| crystal | space group | theory | result |
|---|---|---|---|
| CdHg4F10 | I4/m, No. 87 | r2SCAN shifted to the HSE06 gap + SOC | refractive index at long wavelengths 1.74; electronic permittivity 3.03; refractive index at 589 nm 1.77; birefringence at long wavelengths 0.000; birefringence at 589 nm 0.000; Abbe number 30 |
| Ti6C2ON3 | C2/m, No. 12 | r2SCAN | elastic constant (C11) 506 GPa; elastic constant (C12) 136 GPa; elastic constant (C13) 140 GPa; elastic constant (C22) 528 GPa; elastic constant (C23) 146 GPa; elastic constant (C33) 522 GPa |